DFT results

Q: What does r2SCAN give for the (100) surface of Sr4BiBr5 (C2/m) (9.2 Å film)?
A: The conduction band minimum below the vacuum level is 1.7 eV.

Task: estimate the PBEsol result for the CaPuO4(11-20) surface (R-3m, rhombohedral) (3.8 Å thick).
Answer: conduction band minimum below the vacuum level 3.9 eV

Task: estimate the HSE06 result for a neutral S vacancy in a sheet of Hf2SnS6 (36-atom cell) (remark: doubtful).
Answer: conduction band minimum below the vacuum level 5.3 eV

Q: What does PBEsol give for the WTiO4(001) surface (P2_1, monoclinic) (10.1 Å thick)?
A: The conduction band minimum below the vacuum level is 5.8 eV.

Task: estimate the MS-B86bl result for the Ga2Al3As3Sb2(100) surface (Imm2, orthorhombic) (8.3 Å thick).
Answer: conduction band minimum below the vacuum level 3.9 eV

Task: estimate the HSE06 result for the GeSiC(110) surface (I4_1md, tetragonal) (14.2 Å thick).
Answer: conduction band minimum below the vacuum level 4.8 eV

Q: What does HISS give for a sheet of NpSeO5 (P2_1/m, monoclinic) (2L) (remark: doubtful: the result may owe much to the strain of another method's geometry)?
A: The conduction band minimum below the vacuum level is 4.1 eV.

Q: What does HSE06 give for the MgPb2SSe2(11-20) surface (P3m1, trigonal) (4.1 Å thick)?
A: The conduction band minimum below the vacuum level is 2.7 eV.

Q: What does MS-PBEl give for the MgCdHgS3(010) surface (Imm2, orthorhombic) (6.2 Å thick)?
A: The conduction band minimum below the vacuum level is 3.8 eV.

Q: What does HSEsol give for the In4S3Se3(100) surface (C2, monoclinic) (14.7 Å thick)?
A: The conduction band minimum below the vacuum level is 5.3 eV.

Task: estimate the r²SCAN+D3(BJ)-ATM result for the scheelite scandium orthovanadate(001) surface (5.3 Å thick).
Answer: conduction band minimum below the vacuum level 4.8 eV

Task: estimate the r2SCAN result for the scheelite-type RbO4I(001) surface (9.7 Å thick).
Answer: conduction band minimum below the vacuum level 4.6 eV

Q: What does HSE06+D3 give for a sheet of BiSbS3 (C2/m) (1 layer)?
A: The conduction band minimum below the vacuum level is 4.6 eV.

Q: What does HSE06 give for the NaLi2CrO4(100) surface (I-42m, tetragonal) (7.5 Å thick) (remark: doubtful)?
A: The conduction band minimum below the vacuum level is 5.1 eV.

Q: What does r2SCAN give for the CsZnAs(010) surface (C2/m, monoclinic) (6.3 Å thick)?
A: The conduction band minimum below the vacuum level is 2.6 eV.

Task: estimate the PBEsol result for the Ba2UCuO6(100) surface (I4/m, tetragonal) (11.4 Å thick).
Answer: conduction band minimum below the vacuum level 4.1 eV

Task: estimate the r2SCAN result for the RbK2P(110) surface (Fm-3m, cubic) (14.0 Å thick).
Answer: conduction band minimum below the vacuum level 1.9 eV

Task: estimate the LAK result for the corundum-type diindium trioxide(0001) surface (R-3c, rhombohedral) (7.3 Å thick).
Answer: conduction band minimum below the vacuum level 4.4 eV
Experimentally, In2O3 (Ia-3) has an electron affinity of 4.5 eV.

Task: estimate the r²SCAN+rVV10 result for a sheet of BiSbSeTe2 (remark: doubtful).
Answer: conduction band minimum below the vacuum level 4.3 eV

Task: estimate the LDA result for a sheet of ZrSn2S4Se2 (C2/m, monoclinic) (1-layer-thick film).
Answer: conduction band minimum below the vacuum level 5.9 eV

Task: estimate the BEEF-vdW result for the Be2ZnSe3(010) surface (Cc, monoclinic) (11.3 Å thick).
Answer: conduction band minimum below the vacuum level 3.3 eV

Task: estimate the HSE06+D3 result for a sheet of InGaSeTe (P3m1, trigonal) (2L) (remark: doubtful).
Answer: conduction band minimum below the vacuum level 4.9 eV

Q: What does HSE06 give for a (11-20) film of PbSnTe2 (about 9 Å thick ({110} on the underlying cubic axes), with S for the outermost Te)?
A: The conduction band minimum below the vacuum level is 3.5 eV.

Task: estimate the OFR2 result for the Cs2Zn2STe2(010) surface (C2/m, monoclinic) (11.0 Å thick).
Answer: conduction band minimum below the vacuum level 2.3 eV